Benchmark for CaHPO4·2H2O (Cc)

Density: expt.: 2.317 g/cm³ (brushite); 2.3 g/cm³ (298 K); 2.306 g/cm³ (monoclinic, 289.65 K); 2.328 g/cm³ (brushite, measured specific gravity) | calculated: r2SCAN+rVV10 2.4 g/cm³